Computed values

With r²SCAN, we obtain for Sc4RuCo2Zn in R-3m a density of states within about 0.2 eV of the Fermi level of 0.554 states/eV per atom.

Calculations on La4O3 in I4/mmm (+1% biaxial strain in the (001) plane) with r²SCAN yield a density of states within about 0.2 eV of the Fermi level of 0.699 states/eV per atom, an energy relative to the unstrained cell of 2.304 meV/atom and a mean in-plane stress, positive in tension of 1.724 GPa.

With GGA-PBEsol, we obtain for Ca2Ir4ZnSi3 in P-4m2 (on the lattice of Ca2Ir4ZnGe3) a density of states within about 0.2 eV of the Fermi level of 0.340 states/eV per atom, a shear modulus (Hill average) of 51.23 GPa, a Young's modulus (Hill average) of 135.1 GPa, an elastic constant C11 of 193.6 GPa, an elastic constant C12 of 84.91 GPa and an elastic constant C13 of 94.87 GPa.

With GGA-PBEsol, we obtain for MnCo2Zn3 in Cmmm (-0.5% biaxial strain in the (001) plane) a density of states within about 0.2 eV of the Fermi level of 0.852 states/eV per atom, a spin polarisation near the Fermi level of -56.35 %, a largest spin moment on one atom of 2.887 μB, an energy relative to the unstrained cell of 0.253 meV/atom and a mean in-plane stress, positive in tension of -0.763 GPa.

With HSE, we obtain for Pd2AuTe6 in P-31m a density of states within about 0.2 eV of the Fermi level of 0.448 states/eV per atom.

With GGA-PBEsol, we obtain for Zr2S in P63/mmc (at 5 GPa) a density of states within about 0.2 eV of the Fermi level of 0.438 states/eV per atom.

With vdW-DF-C09, we obtain for Ir2NiCuAl6 in Amm2 (at 5 GPa) a density of states within about 0.2 eV of the Fermi level of 0.329 states/eV per atom.

With TM, we obtain for MgMoIr2 in P4/mmm a density of states within about 0.2 eV of the Fermi level of 0.575 states/eV per atom and a mean Fermi velocity of 5.836 10⁵ m/s.

Calculations on TiAu4 in I4/m with WC (remark: doubtful: the average over energy may be far from the value at the Fermi level itself, and can even change the other way) yield a density of states within about 0.2 eV of the Fermi level of 0.701 states/eV per atom.

With OFR2, we obtain for TiNi4Au in F-43m (at 10 GPa) a density of states within about 0.2 eV of the Fermi level of 0.601 states/eV per atom.

Calculations on NiCu6Zn in P4/mmm (+1.5% biaxial strain in the (001) plane) with r²SCAN yield a density of states within about 0.2 eV of the Fermi level of 0.334 states/eV per atom, an energy relative to the unstrained cell of 1.521 meV/atom and a mean in-plane stress, positive in tension of 1.698 GPa.

With r²SCAN, we obtain for WPd7 in Fm-3m a density of states within about 0.2 eV of the Fermi level of 0.898 states/eV per atom.

With r²SCAN, we obtain for Ti3Pb5 in Pmmm a density of states within about 0.2 eV of the Fermi level of 0.593 states/eV per atom.

Calculations on Sc2Mn2Ga2C in C2/m (at 10 GPa) with r²SCAN yield a density of states within about 0.2 eV of the Fermi level of 0.440 states/eV per atom.

With WC, we obtain for WIrNi4 in F-43m a density of states within about 0.2 eV of the Fermi level of 1.062 states/eV per atom.

Calculations on HfTa2VC3 in R3m (-2% biaxial strain in the (0001) plane) with GGA-PBEsol yield a density of states within about 0.2 eV of the Fermi level of 0.684 states/eV per atom, an energy relative to the unstrained cell of 13.75 meV/atom and a mean in-plane stress, positive in tension of -9.860 GPa.